| Crystal | Case | Functional | Remark | ⁷⁵As principal hyperfine coupling constant of smallest magnitude [MHz] | ⁷⁵As hyperfine principal component A2 (ordered by magnitude) [MHz] | Arsenic-75 hyperfine tensor eigenvalue with the largest absolute value [MHz] |
|---|---|---|---|---|---|---|
| gallium arsenide | complex of a vacancy on the Ga sublattice and an O atom occupying an As lattice site, charge 0, spin 1, about Cs symmetry, nucleus: As with 3 Ga at 2.44 to 2.46 Å, with the most spin, mean of 2 alike | DFT-HSE06 | the isotropic part lacks core polarization; in a test radical the isotropic part was over 25% off the all-electron value | 142 | 145 | 345 |